Computed values

At the DFT (PBEsol) level, a neutral Al vacancy defect (VAl) (11-fold site) in CrCoAl5 (space group P4/mmm, #123) (simulation box of 28 atoms) shows an electronic DOS in a window of about ±0.4 eV centered on the Fermi energy of 0.542 states/eV per atom, a spin polarization ratio near the Fermi energy of 14.08 %, a total spin moment per cell of 10.08 μB and a largest local magnetic moment (spin contribution) of 2.574 μB.

At the DFT (PBEsol) level, ordered Sr0.7Ca0.3 (space group C2/m, #12) shows a formation energy of 0.01 eV/atom.

In experiments on LiNbO3 (R3c), the band gap is 4.0 eV (approximate value). According to r²SCAN+D3(BJ), ferroelectric lithium niobate (space group R3c, #161) has a calculated largest energy gap near the Fermi level of 4.029 eV and a calculated energy of the lowest unoccupied state relative to the highest occupied state of 4.029 eV.

At the r2SCAN meta-GGA level, Au2PdSn(100) (space group I-4m2, #119) (film thickness 4.1 Å) shows a calculated electronic band gap of 0.00 eV.

According to r2SCAN meta-GGA, a neutral H vacancy in CsH (space group P-6m2) (36-atom cell, Cs-rich) has an E_form of 0.37 eV.

According to HSE06 hybrid DFT, Ag3In(100) (space group Pmmn, #59) (film thickness 9.4 Å) has an electronic DOS in a window of about ±0.2 eV centered on the Fermi energy of 0.281 states/eV per atom.

According to r2SCAN meta-GGA, Nb10Mo (space group C2/m, #12) has a mean atomic volume of 17.8 Å³ per atom.

At the HSE12s level, a 2D slab of InSiTe3 (space group P-31m, #162) (2L) shows a calculated electronic band gap of 1.27 eV.